[PBE+D3(BJ)] β-indium monoselenide, 2D form, 3 layers: mean distance to the nearest neighbour = 2.661 Å, height between the outermost atoms = 22.12 Å, mean spacing of the layers = 8.372 Å
[PBE] diyttrium carbide, thin film exposing the (11-20) face, about 7 Å thick, with Lu for the outermost Y: mean distance to the nearest neighbour = 2.271 Å, height between the outermost atoms = 5.214 Å, distance from a replaced site to the nearest atom of the rest of the film = 2.259 Å
[PBEsol] orthorhombic Al2Cu (001) (No. 71), 12.4 Å film: mean distance to the nearest neighbour = 2.653 Å, distance between the film's outermost nuclei = 10.81 Å, shortest distance between two atoms = 2.629 Å
[LDA] Li3Sb (P63/mmc), (11-20) surface, 9.1 Å film: mean distance to the nearest neighbour = 2.617 Å, distance between the film's outermost nuclei = 7.027 Å, shortest distance between two atoms = 2.555 Å